Calculated properties

rev-vdW-DF2 predicts that the reaction TiCl4* + AlH2* → AlH2Cl* + TiCl3* on Al-terminated Al3Ti(110) (remark: this method puts whole depositions too far uphill) has a reaction energy (each species adsorbed separately) of 0.11 eV.
r2SCAN+rVV10 predicts that the reaction B-N + NH3 → B-NH2 + H-N of one molecule with one B-N bond in amorphous SiBCN (hydrogen content 8 at.%, cell composition Si28B24N54C8H10) (one typical site, d(B–N) = 1.58 Å, ∠B–N–X = 103°, 106° and 136° to this bond, attacked B coordination 3 N, leaving N coordination 3 B + 1 Si) (remark: this method missed its lab check on reaction energies; the glass is a bond-switching model; other bonds change too; this glass's gap and easiest reactions may be those of defects) has a reaction energy (from the free gas and the empty glass, negative if favourable) of 0.44 eV.
r2SCAN ΔSCF on r2SCAN+rVV10 geometries predicts that a surface Al atom (bonded to 6 Ni and 2 Al, and to F of the adsorbate; 0.3 Å above the adsorbate-free surface's top heavy atom) beside adsorbed atomic F on bare (110) face of NiAl (adsorbed at a surface density of 1.08 × 10¹⁴ per cm²) (remark: its lab check passed, but had no case like this; its calibration, in a metal, may not carry over) has a core-level Al 2p3/2 binding energy (from the Fermi level, calibrated to one measured line) of 72.59 eV.
r2SCAN ΔSCF on r2SCAN+rVV10 geometries predicts that a surface O atom (bonded to H and 2 Hf; donating an H bond to Br; 0.1 Å above the adsorbate-free surface's top heavy atom) beside reacted HBr (split into Br (on Hf) and H (on O)) on clean monoclinic HfO2(001) surface (adsorbed at a surface density of 0.95 × 10¹⁴ per cm²) (remark: its lab check passed, but had no case like this; the surface is metastable, as it has a lower form; other products may be lower) has a core-level O 1s binding energy (from the vacuum level of the adsorbate-free surface, calibrated to one measured line) of 537.48 eV, a core-level O 1s binding-energy shift (relative to the substrate's own line) of 1.43 eV, an initial-state part of the O 1s shift (relative to the substrate's own line) of 0.44 eV and a final-state (screening) part of the O 1s shift (relative to the substrate's own line) of 0.99 eV.
HSE06 on r2SCAN geometries predicts that a Zn atom (bonded to 4 O at 1.97 to 2.02 Å) in amorphous InZnO_x (In/Zn = 1/1) (quenched structure 4, no defects) (remark: such values missed their lab check; a learned potential made the glass) has a quadrupole coupling C_Q of ⁶⁷Zn of 32.2 MHz.
B3LYP-D4/C-PCM predicts that TS2 for Si–O bond cleavage in Si(OSiH3)3-OH (SiO2 cluster model) by aqueous NH2O⁻ (3 further explicit waters, etchant at 1 mol/L, associative path; at this point: Si-O forms) has a Si-O distance (bond to the leaving group) of 1.743 Å, a magnitude of the imaginary frequency of 89 cm-1, a Si-O distance (forming bond) of 2.685 Å and an angle between the forming bond and the bond to the leaving group of 77 degrees.
r2SCAN on r2SCAN+rVV10 geometries gives the reaction Si-C + HCl → Si-Cl + H-C of one molecule with one Si-C bond in hydrogenated a-SiCN containing 39 atom % H (Si36N22C28H54 supercell) (averaged over 3 representative bonds) (remark: the same calculation in r2SCAN+rVV10 missed its lab check on reaction energies; the glass is a bond-switching model; many such bonds gave no path) a reaction energy (from the free gas and the empty glass, negative if favourable) of 0.64 eV.
LAK on r2SCAN geometries gives an O atom (bonded to 4 Zn; 3.83 Å from the defect) at an O vacancy (charge +2; the missing O was bonded to 1 Ga and 2 Zn; nearest metals Zn at 1.9 Å, Ga at 2.4 Å, Zn at 2.5 Å, Ga at 2.8 Å and Zn at 3.6 Å) in amorphous oxide with a metal composition of In:Ga:Zn = 1:3:6 (remark: such values missed their lab check; a learned potential made the glass; the sign means little, as η is near 1) a quadrupole coupling C_Q of ¹⁷O of -2.27 MHz.
LAK + Boltzmann transport with a constant relaxation time gives alpha2-Au3Zn (crystal structure from r²SCAN, lattice constants ordered c < b < a) (remark: the same calculation in r2SCAN missed its lab check on Hall coefficients for a constant mean free path) an ordinary weak-field Hall coefficient at 295 K (negative if electron-like) (field along a) of 0.453 ×10⁻¹⁰ m³/C, an ordinary weak-field Hall coefficient at 295 K (negative if electron-like) (field along b) of 4.36 ×10⁻¹⁰ m³/C, an ordinary weak-field Hall coefficient at 295 K (negative if electron-like) (field along c) of 2.19 ×10⁻¹⁰ m³/C and an ordinary weak-field Hall coefficient at 295 K (negative if electron-like) (averaged over directions) of 2.33 ×10⁻¹⁰ m³/C.
PBEsol + Boltzmann transport with a constant mean free path gives C2 Co1 Lu1 (Amm2) (crystal structure from r²SCAN, cell edges a, b, c in order of increasing length) (remark: the same calculation in r2SCAN missed its lab check; so anisotropic that a polycrystal's value can lie far from the mean) an apparent carrier density from the size of the mean Hall coefficient at 295 K of 5.82 ×10²² cm⁻³ and a Hall mobility at 295 K per nm of mean free path of 0.562 cm²/(V s).
HSE06 on r2SCAN geometries predicts that an O atom (bonded to 1 In, 1 Ga and 1 Zn; 3.56 Å from the defect) at interstitial H (charge -1; as a hydroxyl; nearest metals Ga at 2.6 Å, Ga at 2.6 Å, Zn at 3.1 Å, Zn at 3.1 Å and Zn at 3.2 Å) in amorphous InGaZnO4 quenched at 3 K/ps (remark: such values missed their lab check; a learned potential made the glass; metals trap two of the electrons, and in HSE06 such forms are almost never as stable as charge +1; includes a lasting rearrangement of the glass) has a quadrupole coupling C_Q of ¹⁷O of -1.76 MHz.
DD-RSH-CAM predicts that Ce on the Ga site (CeGa) in β-Ga2O3 (at the 4i position with 6 O nearest neighbours at 2.00 Å on average) (remark: not checked against measurements) has an emission width at 300 K (hole capture at charge 0) of 0.77 eV.